First-principles data

gaseous TaCl4(NHMe)⁻, doublet, anion of: tetrachloro(methylamido)tantalum
functional: ωB97X-D3(BJ)
q_Hirshfeld(Ta): 0.44 e
algebraically smallest Hirshfeld charge of an individual chlorine atom: -0.35 e
most positive chlorine Hirshfeld atomic charge: -0.28 e
Hirshfeld charge on the methylamido ligand: -0.21 e
spin population (Hirshfeld) of the tantalum atom: 0.79
lowest Hirshfeld atomic spin density among the Cl atoms: 0.01

gaseous TaF5(NCMe)⁻, doublet, anion of: (acetonitrile)pentafluorotantalum
functional: ωB97X-D3(BJ)
q_Hirshfeld(Ta): 0.76 e
algebraically smallest Hirshfeld charge of an individual fluorine atom: -0.30 e
most positive fluorine Hirshfeld atomic charge: -0.28 e
Hirshfeld charge on the acetonitrile ligand: -0.31 e
spin population (Hirshfeld) of the tantalum atom: 0.12
lowest Hirshfeld atomic spin density among the F atoms: 0.00

gaseous TaCl(NMe2), name: chloro(dimethylamido)tantalum
functional: ωB97X-D3(BJ)
remark: a ground state's spin is unsure
q_Hirshfeld(Ta): 0.25 e
q_Hirshfeld(Cl): -0.20 e
Hirshfeld charge on the NMe2 ligand: -0.05 e
spin population (Hirshfeld) of the tantalum atom: 0.96
spin population (Hirshfeld) of the chlorine atom: 0.01
Hirshfeld spin on the dimethylamide ligand: 0.02

gaseous TaF5(PH3)⁺, doublet, in loosely held pieces, cation of: pentafluoro(phosphine)tantalum
functional: ωB97X-D3(BJ)
q_Hirshfeld(Ta): 1.10 e
algebraically smallest Hirshfeld charge of an individual fluorine atom: -0.20 e
most positive fluorine Hirshfeld atomic charge: -0.17 e
spin population (Hirshfeld) of the tantalum atom: 0.01
lowest Hirshfeld atomic spin density among the F atoms: 0.00
maximum Hirshfeld net spin (α − β) at any one fluorine centre: 0.09

gaseous TaCl(OEt)⁺, triplet, cation of: chloro(ethoxo)tantalum
functional: ωB97X-D3(BJ)
remark: a ground state's spin is unsure
q_Hirshfeld(Ta): 0.92 e
q_Hirshfeld(Cl): -0.03 e
sum of Hirshfeld atomic charges over the ethoxo ligand: 0.11 e
spin population (Hirshfeld) of the tantalum atom: 1.93
spin population (Hirshfeld) of the chlorine atom: 0.05
sum of Hirshfeld atomic spin populations over the ethoxide ligand: 0.02

gaseous TaF2(OH)⁺, doublet, cation of: difluoro(hydroxo)tantalum
functional: ωB97X-D3(BJ)
q_Hirshfeld(Ta): 1.23 e
Hirshfeld charge q(F) per atom: -0.13 e
Hirshfeld (stockholder) charge of coordinated OH: 0.03 e
spin population (Hirshfeld) of the tantalum atom: 0.98
unpaired spin population on each fluorine from Hirshfeld analysis: 0.01
sum of Hirshfeld spin populations on O and H of the hydroxo ligand: 0.01

gaseous TaF3Cl2⁺, doublet, cation of: dichlorotrifluorotantalum
functional: ωB97X-D3(BJ)
q_Hirshfeld(Ta): 1.05 e
algebraically smallest Hirshfeld charge of an individual fluorine atom: -0.13 e
most positive fluorine Hirshfeld atomic charge: -0.11 e
algebraically smallest Hirshfeld charge of an individual chlorine atom: 0.14 e
most positive chlorine Hirshfeld atomic charge: 0.15 e
spin population (Hirshfeld) of the tantalum atom: 0.00

gaseous TaClBr3, name: tribromochlorotantalum
functional: ωB97X-D3(BJ)
q_Hirshfeld(Ta): 0.46 e
q_Hirshfeld(Cl): -0.13 e
Hirshfeld charge q(Br) per atom: -0.11 e
spin population (Hirshfeld) of the tantalum atom: 0.77
spin population (Hirshfeld) of the chlorine atom: 0.05
unpaired spin population on each bromine from Hirshfeld analysis: 0.06

gaseous TaBr2⁻, triplet, anion of: tantalum dibromide
functional: ωB97X-D3(BJ)
remark: a ground state's spin is unsure
q_Hirshfeld(Ta): -0.32 e
Hirshfeld charge q(Br) per atom: -0.34 e
spin population (Hirshfeld) of the tantalum atom: 1.95
unpaired spin population on each bromine from Hirshfeld analysis: 0.03

gaseous TaEtCl, name: chloro(ethyl)tantalum
functional: ωB97X-D3(BJ)
remark: a ground state's spin is unsure
q_Hirshfeld(Ta): 0.26 e
sum of Hirshfeld atomic charges over the CH2CH3 ligand: -0.06 e
q_Hirshfeld(Cl): -0.20 e
spin population (Hirshfeld) of the tantalum atom: 0.97
ethyl ligand spin population from Hirshfeld analysis: 0.02
spin population (Hirshfeld) of the chlorine atom: 0.01

gaseous TaCl4(OiPr), name: tetrachloro(isopropoxo)tantalum
functional: ωB97X-D3(BJ)
q_Hirshfeld(Ta): 0.67 e
algebraically smallest Hirshfeld charge of an individual chlorine atom: -0.20 e
most positive chlorine Hirshfeld atomic charge: -0.15 e
isopropoxide ligand charge (Hirshfeld): 0.02 e

gaseous TaCl2(OEt)⁻, doublet, anion of: dichloro(ethoxo)tantalum
functional: ωB97X-D3(BJ)
q_Hirshfeld(Ta): -0.02 e
algebraically smallest Hirshfeld charge of an individual chlorine atom: -0.36 e
most positive chlorine Hirshfeld atomic charge: -0.35 e
sum of Hirshfeld atomic charges over the ethoxo ligand: -0.27 e
spin population (Hirshfeld) of the tantalum atom: 0.89
lowest Hirshfeld atomic spin density among the Cl atoms: 0.04

gaseous TaF5(NHMe2), name: (dimethylamine)pentafluorotantalum
functional: ωB97X-D3(BJ)
q_Hirshfeld(Ta): 0.87 e
algebraically smallest Hirshfeld charge of an individual fluorine atom: -0.24 e
most positive fluorine Hirshfeld atomic charge: -0.21 e
Hirshfeld charge on the dimethylamine ligand: 0.30 e

gaseous TaMe, name: methyltantalum
functional: ωB97X-D3(BJ)
q_Hirshfeld(Ta): 0.15 e
net Hirshfeld charge on the Me ligand: -0.15 e
spin population (Hirshfeld) of the tantalum atom: 1.95
Hirshfeld spin on the Me ligand: 0.05

gaseous TaMeCl⁺, triplet, cation of: chloro(methyl)tantalum
functional: ωB97X-D3(BJ)
q_Hirshfeld(Ta): 0.92 e
net Hirshfeld charge on the Me ligand: 0.05 e
q_Hirshfeld(Cl): 0.02 e
spin population (Hirshfeld) of the tantalum atom: 1.92
Hirshfeld spin on the Me ligand: 0.04
spin population (Hirshfeld) of the chlorine atom: 0.04

gaseous TaClBr3⁻, triplet, anion of: tribromochlorotantalum
functional: ωB97X-D3(BJ)
q_Hirshfeld(Ta): 0.26 e
q_Hirshfeld(Cl): -0.31 e
Hirshfeld charge q(Br) per atom: -0.32 e
spin population (Hirshfeld) of the tantalum atom: 1.57
spin population (Hirshfeld) of the chlorine atom: 0.10
unpaired spin population on each bromine from Hirshfeld analysis: 0.11